{"formula": "gaseous AlMe2(vinyl)", "case": "name: dimethyl(vinyl)aluminium", "xc": "binary-encounter-Bethe (BEB) theory on Hartree-Fock orbitals with an ωB97M-V threshold", "remark": "not checked against measurements", "electron-impact ionization rate coefficient (Maxwellian electrons, kT = 2 eV) [m³/s]": 3.9e-16}
{"formula": "one Ga adatom on a θ-TaN(0001) slab whose next N layer is wholly NH", "xc": "rev-vdW-DF2", "remark": "an idealized termination", "distance to the nearest N atom (at its lowest site) [Å]": 2.22, "height above the clean surface's outermost atom (at its lowest site) [Å]": 0.51, "Bader charge (at its lowest site) [e]": 0.61, "magnitude of its Hirshfeld spin moment (at its lowest site) [μB]": 0.00}
{"formula": "bare Pt(111)", "case": "ordered monolayer of the phosphonic acid C12H27O3P (R-PO(OH)2 → RPO3* + H2, R = dodecyl), 5 molecules per nm², 1 per cell", "xc": "rev-vdW-DF2", "remark": "this kind of calculation missed its lab check; such tilts were far too large", "tilt of the tails from the surface normal [degrees]": 33}
{"formula": "one additional H atom incorporated in an amorphous W₆₄B₂₀N₁₆ matrix", "case": "single cell, highest saddle point on the lowest-barrier percolation path, W neighbors at 1.79, 1.81 and 1.83 Å", "xc": "r2SCAN", "remark": "a learned potential made the glass", "Bader charge of H [e]": -0.52, "rough partial volume of H [Å³]": 2.7, "largest displacement of a host atom (one of W) [Å]": 0.19}
{"formula": "interstitial O near the SiO₂/Si₀.₅Ge₀.₅(001) interface, with Si₀.₅Ge₀.₅ strained to match Si", "case": "0.8 Å deep in Si₀.₅Ge₀.₅ from interface 2, bonded to 2 Si in the 0 charge state and to 2 Si in the -2 state", "xc": "HSE06", "remark": "one site in one model; one charge is only metastable; its rebonding leaves an atom further out short of a bond; not converged with the cell's size; its depth differs with its charge; this method missed its lab check; includes rebonding", "mass-weighted displacement ΔQ between the charge states (0/-2) [amu^½ Å]": 11.5}
{"formula": "clean h-La₂O₃(0001)", "case": "ligand transfer O* + SOCl2 → O-SOCl* + Cl*, which hands Cl to a top La atom (originally bonded to 6 O), 1.20 nm² slab cell", "xc": "r²SCAN+rVV10", "zero-point correction to the activation barrier (from the adsorbed state) [eV]": 0.00, "zero-point correction to the transition-state energy (relative to the separated reactants) [eV]": 0.03, "zero-point correction to the adsorption energy before reaction [eV]": 0.03, "zero-point correction to the reaction energy (from the separated reactants to the product) [eV]": 0.07}
{"formula": "sapphire (aluminium oxide)", "case": "Si_Al-Y_Al pair, charge 0, spin 1/2, about C3 symmetry, nucleus: Al with 6 O at 1.79 to 2.00 Å, 3.76 Å from the atom with the most spin, mean of 3 alike", "xc": "HSE06", "remark": "this charge is never the stable one; the isotropic part lacks core polarization", "isotropic ²⁷Al hyperfine coupling a [MHz]": 10.2, "axial ²⁷Al hyperfine coupling b (A∥ = a + 2b) [MHz]": 0.92}
{"formula": "(CH3)2NH adsorbed on the clean Cu(110) surface", "case": "molecular adsorption, coverage 0.93 nm⁻²", "xc": "r²SCAN+rVV10", "remark": "this method missed its lab check", "adsorption energy (negative if bound) [eV]": -1.30}
{"formula": "non-crystalline In-Ga oxide of metal composition In:Ga = 2:1", "case": "Ga atom (bonded to 4 O; 3.54 Å from the defect) at interstitial H (charge -1; as a hydroxyl; nearest metals Ga at 2.4 Å, In at 2.7 Å, In at 2.8 Å, Ga at 2.8 Å and In at 3.0 Å)", "xc": "r2SCAN", "remark": "such values missed their lab check; a learned potential made the glass; it may ionize in a larger cell; metals trap two of the electrons, and in HSE06 such forms are almost never as stable as charge +1", "quadrupole coupling C_Q of ⁷¹Ga [MHz]": 27.9, "field-gradient asymmetry η": 0.47}
{"formula": "amorphous phase of In-Ga-Zn-O with 2:1:1 cation stoichiometry", "case": "O atom (bonded to 1 In, 1 Ga and 2 Zn at 1.87 to 2.22 Å), quenched, defect-free, sample ID 8", "xc": "r2SCAN", "remark": "such values missed their lab check; a learned potential made the glass; the sign means little, as η is near 1", "quadrupole coupling C_Q of ¹⁷O [MHz]": -3.11, "field-gradient asymmetry η": 0.98}
{"formula": "H elimination from adsorbed SiH₄ to adsorbed SiH₃ on Si-terminated RhSi(011) (MnP-type, lattice axes b < a < c) carrying 8.8 Cl/nm²", "case": "slab cell with a surface area of 1.58 nm²", "xc": "harmonic transition-state theory on rev-vdW-DF2", "remark": "this method missed its lab check on clean surfaces' barriers; the saddle is mainly another motion than the bond's breaking", "log10 of the forward rate constant in s⁻¹ (200 °C)": 7.4, "log10 of the forward rate constant in s⁻¹ (300 °C)": 8.0, "log10 of the forward rate constant in s⁻¹ (400 °C)": 8.3, "log10 of the backward rate constant in s⁻¹ (300 °C, per site at unit coverages)": 0.8}
{"formula": "gas-phase ligand exchange WOF₄ + (CH₃)₂NNH₂ → WO(CH₃N(CH₃)NH)F₃ + HF", "xc": "PBE0-D3(BJ)//ωB97X-D3(BJ)", "remark": "the same calculation in ωB97M-V missed its lab check on transition metals' reaction enthalpies", "reaction enthalpy at 298 K [kJ/mol]": -4.9}
{"formula": "splitting of surface-bound Ti(CH₃) into surface-bound Ti(CH₂) and one hydrogen adatom on the silicon/titanium-terminated (131) face of C54 TiSi₂ (a-axis shortest, c-axis longest)", "xc": "optB88-vdW//rev-vdW-DF2", "remark": "this method puts whole depositions too far uphill", "reaction energy (each species adsorbed separately) [eV]": 0.57}
{"formula": "solid Ca(C5Me5)2(C4H10O) (C4H10O has SMILES CCOCC)", "case": "molecular crystal, space group P212121, 4 formula units per primitive cell, hypothetical packing copied from the Sr analogue, an ordered model of a disordered crystal", "xc": "rev-vdW-DF2", "mean Ca-O bond length [Å]": 2.424, "mean Ca-C bond length [Å]": 2.678, "shortest intermolecular C-H contact [Å]": 2.44, "shortest intermolecular H-H contact [Å]": 2.08, "shortest intermolecular C-C contact [Å]": 3.40}
{"formula": "the gas-phase dissociative electron attachment e⁻ + Hf(CF3)(NMe2)3 → Hf(CF3)(NMe2)2 + NMe2⁻", "xc": "ωB97M-V//ωB97X-D3(BJ)", "remark": "not checked against measurements", "thermochemical threshold energy at 0 K [eV]": 3.90}
{"formula": "amorphous phase of In-Ga-Zn-O with 3:2:1 cation stoichiometry", "case": "O atom (bonded to 2 In, 1 Ga and 1 Zn; 2.88 Å from the defect) at an O vacancy with one H 2.3 Å away (charge -1; as H on metal; the missing O was bonded to 2 In and 2 Ga; the metals nearest to the vacant site are In at 1.8 Å, Ga at 2.2 Å, In at 2.4 Å, Ga at 2.4 Å and In at 2.8 Å)", "xc": "r2SCAN", "remark": "such values missed their lab check; a learned potential made the glass; metals trap two of the electrons, and in HSE06 such forms are almost never as stable as charge +1", "quadrupole coupling C_Q of ¹⁷O [MHz]": 2.62, "field-gradient asymmetry η": 0.59}